Calculated properties

Crystal, Case, Functional, Remark, Result
gas-phase reaction Al(CH3CH(CH2)CH3)2(N(CH3)2) → Al(CH3CH(CH2)CH3)2 + N(CH3)2, -, rev-vdW-DF2//PBE0-D3(BJ), not checked against measurements, reaction enthalpy ΔrH at T = 298 K 374.4 kJ mol⁻¹
gas-phase reaction SbH2(iPr) → SbH3 + propene, -, r²SCAN-D4//PBE0-D3(BJ), not checked against measurements, reaction enthalpy ΔHr at T = 298 K 90.7 kJ mol⁻¹
gas-phase protolysis RuCp2 + CH3OH → Ru(CH3O)Cp + CpH, -, r²SCAN-D4//ωB97X-D3(BJ), the same calculation in ωB97M-V missed its lab check on transition metals' reaction enthalpies, enthalpy change of the reaction at 298 K 237.6 kJ mol⁻¹
formation of MoH(O)(SiH3O)Br2 from MoO2Br2 and SiH4 via gas-phase addition, -, r²SCAN-D4//ωB97X-D3(BJ), not checked against measurements, enthalpy change of the reaction at 298 K -35.3 kJ mol⁻¹
gas-phase reaction SeH(NiPr2) → SeH2 + iPrN=CMe2, -, ωB97M(2)//PBE0-D3(BJ), not checked against measurements, reaction enthalpy ΔHr at T = 298 K -9.4 kJ mol⁻¹
gas-phase reaction RhCp(CO)2 → Rh(CO)2 + Cp, -, rev-vdW-DF2//PBE0-D3(BJ), not checked against measurements, reaction enthalpy ΔrH at T = 298 K 366.5 kJ mol⁻¹
homogeneous gas-phase protolytic reaction between SiH2Cl2 and CH3CH(CH3)OH producing SiHCl2OCH(CH3)2 and H2, -, CCSD(T)//ωB97X-D3(BJ), -, enthalpy change of the reaction at 298 K -112.2 kJ mol⁻¹
gas-phase protolysis CoCp(CO)2 + N2H4 → Co(NH2NH)(CO)2 + CpH, -, PW6B95-D3(BJ)//ωB97X-D3(BJ), the same calculation in ωB97M-V missed its lab check on transition metals' reaction enthalpies, enthalpy change of the reaction at 298 K 112.8 kJ mol⁻¹
the gas-phase reaction Mo(EtCp)2H2 + NH3 → Mo(EtCp)2H(NH2) + H2, -, ωB97M(2)//PBE0-D3(BJ), not checked against measurements, reaction enthalpy ΔHr at T = 298 K 64.4 kJ mol⁻¹
gas-phase reaction CH3CHNH → CH3CHN + H, -, PBE0-D3(BJ), -, "reaction enthalpy ΔrH at T = 298 K 363.0 kJ mol⁻¹; ΔS_reaction (T = 298 K, P = 1 bar) 120 J/(mol K)"
the gas-phase reaction cyclo[C(CH3)(SiH3)CHCHCHCH] → MeCp + SiH3, -, ωB97M-V//PBE0-D3(BJ), -, reaction enthalpy ΔrH at T = 298 K 279.1 kJ mol⁻¹
gas-phase reaction MoO2Br2 + Si(OH)2(OSiH3)2 → MoO2(OSi(OH)(OSiH3)2)Br + HBr, second reactant: a molecular model of a geminal silanol; surface modeled: silica, PW6B95-D3(BJ)//ωB97X-D3(BJ), not checked against measurements, enthalpy change of the reaction at 298 K -0.4 kJ mol⁻¹
gas-phase reaction TiI4 + SiH4 → TiHI3 + SiH3I, -, ωB97M-V//PBE0-D3(BJ), not checked against measurements, reaction enthalpy ΔHr at T = 298 K 83.8 kJ mol⁻¹; G(products) − G(reactants) at 298 K and 1 bar 71 kJ mol⁻¹; G(products) − G(reactants) at 500 K and 1 bar 61 kJ mol⁻¹; G(products) − G(reactants) at 700 K and 1 bar 50 kJ mol⁻¹
the gas-phase reaction Al(CH2CHCH2)(C2H5)2 → Al(C2H5)2 + CH2CHCH2, -, ωB97M-V//PBE0-D3(BJ), not checked against measurements, reaction enthalpy ΔrH at T = 298 K 300.2 kJ mol⁻¹
gas-phase reaction Sb(NEtMe)3 → Sb(NHMe)(NEtMe)2 + C2H4, -, r²SCAN-D4//PBE0-D3(BJ), not checked against measurements, reaction enthalpy ΔHr at T = 298 K 83.8 kJ mol⁻¹
vapor-phase ligand metathesis of WOCl4 with AlI3 giving WOCl3I and AlClI2, -, r²SCAN-D4//ωB97X-D3(BJ), not checked against measurements, enthalpy change of the reaction at 298 K -0.3 kJ mol⁻¹
gas-phase reaction Sb(NMe2)3 + NH3 → Sb(NH2)(NMe2)2 + HNMe2, -, CCSD(T)//PBE0-D3(BJ), not checked against measurements, reaction enthalpy ΔHr at T = 298 K 8.4 kJ mol⁻¹
the gas-phase reaction AlH2(Me-amd) → AlH2 + Me-amd, "Me-amd: N,N'-dimethylacetamidinate", PBE0-D3(BJ), not checked against measurements, "reaction enthalpy ΔrH at T = 298 K 483.9 kJ mol⁻¹; ΔS_reaction (T = 298 K, P = 1 bar) 172 J/(mol K)"
gas-phase protolysis Rh(cod)Cp + HCl → Rh(cod)Cl + CpH, "cod: 1,5-cyclooctadiene", ωB97M-V//ωB97X-D3(BJ), this method missed its lab check on transition metals' reaction enthalpies, enthalpy change of the reaction at 298 K 80.0 kJ mol⁻¹; molar Gibbs energy change on reaction at 100 °C and a pressure of 1 bar 64.2 kJ mol⁻¹; molar Gibbs energy change on reaction at 200 °C and a pressure of 1 bar 60.0 kJ mol⁻¹; molar Gibbs energy change on reaction at 300 °C and a pressure of 1 bar 55.9 kJ mol⁻¹; molar Gibbs energy change on reaction at 400 °C and a pressure of 1 bar 51.9 kJ mol⁻¹
gas-phase reaction CH3C(CH3)NH → CH3C(CH3)N + H, -, PBE0-D3(BJ), not checked against measurements, "reaction enthalpy ΔrH at T = 298 K 365.0 kJ mol⁻¹; ΔS_reaction (T = 298 K, P = 1 bar) 113 J/(mol K)"
gas-phase reaction Si(NMe2)3(NEt2) → Si(NHEt)(NMe2)3 + C2H4, -, CCSD(T)//PBE0-D3(BJ), not checked against measurements, reaction enthalpy ΔHr at T = 298 K 72.1 kJ mol⁻¹
gas-phase reaction Al(iPr-amd)Cl2 → Al(CH3)Cl2 + CH3CH(CH3)NCNCH(CH3)CH3, "iPr-amd: N,N'-diisopropylacetamidinate", PBE0-D3(BJ), not checked against measurements, "reaction enthalpy ΔrH at T = 298 K 289.5 kJ mol⁻¹; ΔS_reaction (T = 298 K, P = 1 bar) 204 J/(mol K)"
gas-phase reaction Al(CH3CH(CH2)CH3)2(CH3) → Al(CH3CH(CH2)CH3)(CH3)2 + CH3CHCH2, -, ωB97M-V//PBE0-D3(BJ), not checked against measurements, reaction enthalpy ΔrH at T = 298 K 78.8 kJ mol⁻¹
gas-phase reaction IrI3 + NH3 → IrI2(NH2) + HI, -, CCSD(T)//PBE0-D3(BJ), not checked against measurements; a ground state's spin is unsure; the program warned about an electronic state, reaction enthalpy ΔHr at T = 298 K -9.0 kJ mol⁻¹
gas-phase reaction Al(N(CH3)2)2(Me-amd) → Al(CH3NC(CH2)NCH3)(N(CH3)2) + HN(CH3)2, "Me-amd: N,N'-dimethylacetamidinate", CCSD(T)//PBE0-D3(BJ), not checked against measurements, reaction enthalpy ΔrH at T = 298 K 222.5 kJ mol⁻¹
gas-phase reaction BBr3 + HF → BFBr2 + HBr, -, r²SCAN-D4//PBE0-D3(BJ), -, reaction enthalpy ΔHr at T = 298 K -71.3 kJ mol⁻¹
gas-phase abstraction TaH3Cp2 + OH → TaH2Cp2 + H2O, -, r²SCAN-D4//ωB97X-D3(BJ), the same calculation in ωB97M-V missed its lab check on transition metals' reaction enthalpies; strong spin-orbit coupling is left out, enthalpy change of the reaction at 298 K -218.2 kJ mol⁻¹
the gas-phase reaction Cu(hfac)(cod) → Cu(hfac) + cod, "cod: 1,5-cyclooctadiene, hfac: hexafluoroacetylacetonate", rev-vdW-DF2//PBE0-D3(BJ), not checked against measurements, reaction enthalpy ΔrH at T = 298 K 191.3 kJ mol⁻¹
gas-phase reaction YCp3 + HF → YCp2F + CpH, -, PBE0-D3(BJ), not checked against measurements, "reaction enthalpy ΔHr at T = 298 K -37.6 kJ mol⁻¹; entropy of reaction, ΔS_rxn (T = 298 K, P = 1 bar) 74 J/(mol K)"
the gas-phase reaction MoH2Cp2 → MoCp2 + H2, -, CCSD(T)//PBE0-D3(BJ), not checked against measurements, reaction enthalpy ΔrH at T = 298 K 130.6 kJ mol⁻¹
gas-phase reaction Al(CH3CH(CH2)CH3)2(acac) → Al(CH3C(O)CHC(CH2)O)(CH3CH(CH2)CH3) + CH3CH(CH3)CH3, acac: acetylacetonate, optB88-vdW//PBE0-D3(BJ), not checked against measurements, reaction enthalpy ΔrH at T = 298 K 91.6 kJ mol⁻¹
the gas-phase reaction NiCp2 + NH3 → NiCp(NH2) + CpH, -, CCSD(T)//PBE0-D3(BJ), not checked against measurements; a large T1 diagnostic, reaction enthalpy ΔHr at T = 298 K 142.8 kJ mol⁻¹